DFT results

Compound	Symmetry	System	observed	Method	Remark	Average electron effective mass [mₑ]
gamma-TeO2	P2_12_12_1	+4.5% [010]/[100] shear strain	-	PBEsol	-	0.58
alpha-PbO2-type GeO2	-	-	-	PBEsol	-	0.22
2H-WSe2	P6_3/mmc	+1.12% [1-100]/[11-20] shear strain	-	mTASK	doubtful	0.55
NaTaF6	P42/mcm	+6.75% shear strain between [001] and [110]	-	HSE06	doubtful	6.77
Sr2GeS3	C2/c	-	-	optB88-vdW	doubtful	0.69
InGaS3	Cmc2_1	-1.2% biaxial strain parallel to (010)	-	rev-vdW-DF2	-	0.20
zinc-blende PbTe	F-43m	-	PbTe (halite, Fm-3m): electron mass 0.21 m_e (density-of-states)	LDA	doubtful: the gap is so narrow that the bands may be inverted	0.45
AlGa3O6	R3	+1% biaxial strain parallel to (0001)	-	LDA	-	0.27
Cs2YScSe4	P-3m1	on the lattice of Cs2YScS4	-	rSCAN	-	0.49
Na2AgTlF6	R3	-3% biaxial strain parallel to (11-20)	-	PBEsol	-	0.57
MgCd5SeTe5	P3m1	-	-	r2SCAN	-	0.11
CsMnSb	P4/nmm	on the lattice of RbMnSb	-	PBEsol	-	0.47